DFT results

- Rb2TlAs (space group Amm2): DFT (r2SCAN) bulk modulus 16 GPa